Computed values

- α-cristobalite SiO2(101) with 4.9 single silanols per nm², band of the Si-O stretch of OH bonded to Si (mixed with the bend of OH bonded to Si; motion of the slab's own bonds; 8 modes per cell) at the reacting site before the step O-H* + SiPh(OMe)3 → O-SiPh(OMe)2* + MeOH, 1.6 nm² cell: rev-vdW-DF2 (remark: not checked against measurements) infrared intensity per cell for polarization perpendicular to the surface 530 km/mol
- Si(111) slab with H atoms on the remaining surface sites, band of the rock of GeH3 bonded to Si (mixed with the motion of the slab's own bonds; 2 modes per cell) at the reacting site after the step GeH4(g) → GeH3* + H* (at two neighbouring top atoms (bare Si and bare Si)), 1.2 nm² surface cell: r²SCAN+rVV10 (remark: not checked against measurements; the product may have lower forms; less sure, as it couples to atoms that were held) infrared intensity per cell for polarization perpendicular to the surface 0.0 km/mol
- β-Si3N4(10-10) with 4.5 NH2 and 4.5 NH per nm², band of the antisymmetric deformation of CH3 bonded to N (12 modes per cell) at the reacting site after the step N-H* + Hf(NMe2)4 → N-Hf(NMe2)3* + HNMe2, 1.3 nm² cell: GGA-PBEsol (remark: not checked against measurements; the product may have lower forms) infrared intensity per cell for polarization perpendicular to the surface 17 km/mol
- amorphous InGaZnO₄ surface carrying 6.9 × 10¹⁴ OH/cm², band of the O-H stretch of OH bonded to Ga (one mode per cell) at the reacting site before the step O-H* + O-AlMe2* → (O)2AlMe* + CH4 (earlier: AlMe3 monomer binds at O-H and loses Me as CH4), 1.2 nm² surface cell: GGA-PBEsol (remark: not checked against measurements; one small patch, and a learned potential made the glass) infrared intensity per cell for polarization perpendicular to the surface 5.7 km/mol
- surface-hydroxylated α-Al₂O₃(0001) with bridge-bonded OH at an areal density of 15.3 nm⁻², band of the bend of OH bonded to two Al (the higher in wavenumber of 2 such; 2 modes per cell) at the reacting site after the step O-H* + HfBr4 → O-HfBr3* + HBr, 1.4 nm² surface cell: GGA-PBEsol (remark: not checked against measurements; the product may have lower forms; rough, from few k-points) in-plane IR intensity per cell (x + y) 420 km/mol
- clean Mo(110) surface, band of the C-H stretch of CH3 bonded to Mo and Si (the lower in wavenumber of 2 such; 2 modes per cell) at the reacting site after the step SiMe3(NMe2) → SiMe3* + NMe2*, 1.1 nm² surface cell: r²SCAN+rVV10 (remark: not checked against measurements; the product may have lower forms) infrared intensity per cell for polarization perpendicular to the surface 0.7 km/mol
- clean, 2×1-reconstructed (001) face of germanium, band of the umbrella of GeH3 bonded to Ge (one mode per cell) at the reacting site after the step GeH4(g) → GeH3* + H* (at the two atoms of one dimer (bare Ge and bare Ge)), 2.6 nm² surface cell: r²SCAN+rVV10 (remark: not checked against measurements; the product may have lower forms) infrared intensity per cell for polarization perpendicular to the surface 110 km/mol
- hydroxylated monoclinic HfO2(-111), with 2.3 terminal OH and 2.3 bridging OH per nm², band of the O-H stretch of OH bonded to Hf (one mode per cell) at the reacting site before the step O-H* + TiCl4 → O-TiCl3* + HCl, 1.3 nm² cell: GGA-PBEsol (remark: not checked against measurements; rough, from few k-points) in-plane IR intensity per cell (x + y) 10 km/mol
- bare W(110), band of the bend of CH bonded to two C and two W (mixed with the bend of CH bonded to two C and W; C-C stretch of CH bonded to two C and W; the 3rd highest in wavenumber of 5 such; 2 modes per cell) at the reacting site after the step RuCp2 → Ru(C5H5)* + C5H5*, 1.1 nm² cell: r²SCAN+rVV10 (remark: not checked against measurements; the product may have lower forms) infrared intensity per cell for polarization perpendicular to the surface 0.8 km/mol